In vacancy in the interfacial region of pseudomorphic In0.5Ga0.5As on InP(001), 0.8 angstroms inside the InP from interface 1, at a site with 2 As and 2 P bonds
functional: HSE06
remark: one site in one model; one charge is only metastable; the defect moves or rebonds away from this site; not converged with the cell's size; this method missed its lab check; includes rebonding
ET,vert(+2→+1) − EV(In0.5Ga0.5As): 0.31 eV
Franck-Condon relaxation energy in charge state +1 after the vertical transition from +2: 0.66 eV
mass-weighted distortion ΔQ (+2/+1): 30.1 amu^½ Å